compound; space group; case; functional; remark; result; lab value
Zr3IrCu2Zn3; P-62m; -; DFT (PBEsol); -; formation energy -0.35 eV per atom; -
NiPt2YB; P4/mmm, No. 123; -; BLYP; -; volume 16.1 Å³ per atom; -
Al3CuTi2; R-3m, No. 166; -; r2SCAN meta-GGA; -; theoretical band gap 0.00 eV; -
HgNi2FeN; P4/mmm, No. 123; -; OFR2; -; formation energy -0.06 eV per atom; -
SnCsCl2Br; Cm, No. 8; -; HSE06 hybrid DFT; -; volume 39.4 Å³ per atom; -
TiSi2C3; P3m1; -; r2SCAN meta-GGA; -; formation energy -0.29 eV per atom; -
MnTeF; P3m1, No. 156; -; DFT-LDA; not the ground state; "elastic constant C11 109.8 GPa; elastic constant C12 70.14 GPa; elastic constant C13 32.89 GPa; elastic constant C33 46.31 GPa; elastic constant C44 6.56 GPa; Poisson's ratio (Hill average) 0.388"; -
Al2SrO4; C2, No. 5; -; HSE06+BSE; -; "binding energy of the lowest direct exciton 0.885 eV; refractive index at 589 nm with excitons 1.701"; Al2SrO4 (P21): refractive index 1.649 (at 589 nm, least principal value)
K6H4IBr; C2/m, No. 12; -; PET-OMat-S (machine-learned potential); -; "shear modulus (Hill average) 7.82 GPa; Young's modulus (Hill average) 19.16 GPa; Poisson's ratio (Hill average) 0.226; longitudinal speed of sound in a polycrystal 3.257 km/s; transverse speed of sound in a polycrystal 1.938 km/s; elastic Debye temperature 206.4 K"; -
Zr3SSeTe4; P3m1, No. 156; +2% biaxial strain in the (0001) plane; r2SCAN+rVV10; -; lowest optical phonon at the zone centre (negative if imaginary) 18.75 cm⁻¹; -
TiRu3B; Pm-3m; -; DFT (PBEsol); without LO-TO splitting; highest zone-center phonon 697 cm⁻¹; -
Hf2SnSe6; P-3m1; +0.5% biaxial strain in the (0001) plane; rVV10; -; lowest optical phonon at the zone centre (negative if imaginary) 17.51 cm⁻¹; -
W2MoC2Si; Amm2; -; DFT (PBEsol); -; formation energy -0.08 eV per atom; -
YAcRb2TeS3; Pm, No. 6; -; DFT (PBEsol); -; theoretical band gap 1.82 eV; -
SnPd5Se2; I4/mmm, No. 139; +3% biaxial strain in the (001) plane; HSE06+D3(BJ); -; volume 16.8 Å³ per atom; -
cubic perovskite ZrBaO3; -; -; G0W0+BSE; -; refractive index at 589 nm with excitons 2.239; -
NiLaSiN; P4/nmm, No. 129; -; BEEF-vdW; -; density of states within about 0.2 eV of the Fermi level 0.487 states/eV per atom; -
Al2Ta3Si4; C2, No. 5; -; r2SCAN meta-GGA; -; phonon-limited resistivity at 300 K 12.4 μΩ cm; -
ordered Rb0.5K0.5BrF; Cmcm, No. 63; -; DFT (PBEsol); -; static dielectric constant 9.1; -
TiRh2Al3; P4/mmm; +1.5% biaxial strain in the (001) plane, other dimensions held; MS-PBEl; -; "density of states within about 0.2 eV of the Fermi level 0.406 states/eV per atom; energy relative to the unstrained cell 6.810 meV/atom; mean in-plane stress, positive in tension 5.334 GPa"; -
BiAuBa2; Fm-3m, No. 225; -; DFT (PBEsol); -; formation energy -0.86 eV per atom; -
AlNiTa; P-6m2, No. 187; -; r2SCAN meta-GGA; -; volume 14.3 Å³ per atom; -
Sc2SeS2; Fdd2, No. 43; -; DFT (PBEsol); doubtful; static dielectric constant 23.0; -
AgMo3; Cmmm, No. 65; -; DFT (PBEsol); -; "transverse speed of sound in a polycrystal 2.301 km/s; elastic Debye temperature 309.5 K"; -
SnCdSSe; P-6m2, No. 187; on the lattice of CdPbSSe; HSE06 hybrid DFT; -; theoretical band gap 0.41 eV; -
CuMgSr; P4/nmm, No. 129; -; PET-OMAD-S (machine-learned potential); -; formation energy -0.04 eV per atom; -
Ga2Au2YMg; P-3m1, No. 164; -; PET-OMat-S (machine-learned potential); -; "shear modulus (Hill average) 30.15 GPa; Young's modulus (Hill average) 80.44 GPa; elastic constant C11 154.3 GPa; elastic constant C12 81.31 GPa; elastic constant C13 54.63 GPa; elastic constant C33 85.81 GPa"; -
Na3Ba3P2Sb; P-62m; -; HSE06 hybrid DFT; -; electron effective mass 0.35 electron masses; -
IrPS; P2_13, No. 198; +2.4% uniaxial strain along [001]; r2SCAN meta-GGA; -; lowest optical phonon at the zone centre (negative if imaginary) 135.1 cm⁻¹; -
ordered PtI0.5Br1.5; P1, No. 1; -; DFT (PBEsol); doubtful; static dielectric constant 9.6; -
ordered Ga0.75Al0.25P0.5As0.5; P3m1, No. 156; -; r2SCAN meta-GGA; -; theoretical smallest direct gap 1.456 eV; -
Mn3CoMgO8; P6_3mc, No. 186; -; PBEsol+SOC; not the ground state; magnetic moment 0.92 μB per atom; -